DFT results

Ti2Pt2SnSi (space group P-4m2) / RPA@r2SCAN / energy of mixing ΔE_mix (reference states: TiPtSn and TiPtSi, both in space group F-43m) 23.06 meV per atom